crystal & symmetry & theory & absorption of a small sphere in water (400 to 700 nm) [μm²/μm³] & absorption of a small sphere in water (700 to 1350 nm) [μm²/μm³] \\
\hline
Ru₂ZrGa & P4/mmm & r2SCAN & 8.0 & 8.0 \\
BaMgAg₂Ga & Imm2 & r2SCAN & 25 & 4.2 \\
Y₃MgCu₂ & P4/mmm & r2SCAN & 30 & 6.8 \\
Pd₉AgZn₂ & P4/mmm & r2SCAN & 19 & 4.2 \\
CuGa₄ & Cmmm & r2SCAN & 6.6 & 2.3 \\
LaScZn & P4/nmm & r2SCAN & 19 & 4.7 \\
AuGa₂Te₄ & P4̄2m & r²SCAN+rVV10 & 7.1 & 9.4 \\
Ca₂NiRhSn₂ & Pmc2₁ & r2SCAN & 24 & 6.8 \\
La₃Ag₄P₄O₂ & I4/mmm & r2SCAN & 9.1 & 7.5 \\
V2CrB2 & P4/mbm & r2SCAN & 10 & 3.9 \\
GdPt & Pnma & r2SCAN & 14 & 7.6 \\
Zr₂ZnAl & I4/mmm & r2SCAN & 15 & 6.2 \\
LaNiAl₆ & P4/mmm & r2SCAN & 11 & 4.7 \\
Ca5AuGa2 & I4/mcm & r2SCAN & 41 & 7.1 \\
NiAuSe₂ & P6₃/mmc & r2SCAN & 16 & 8.4 \\
Pd₁₅InBi₄ & P4/mmm & r2SCAN & 13 & 3.3 \\
YbCmO₄ & R3̄m & r2SCAN & 20 & 17 \\
MgBi & C2/m & r²SCAN+rVV10 & 14 & 3.8 \\
YRh4B4 & P42/nmc & r2SCAN & 14 & 5.2 \\
HfPd₂Pt & I4/mmm & r2SCAN & 9.0 & 5.6 \\
Nb₅Rh₆Au & Immm & r2SCAN & 9.3 & 3.2 \\
YPdAsO & P4/nmm & r2SCAN & 8.5 & 19 \\
Bi10Se3 & R-3m & r²SCAN+rVV10 & 8.1 & 2.9 \\
Mg₂IrAl₃ & R3̄m & r2SCAN & 15 & 4.3 \\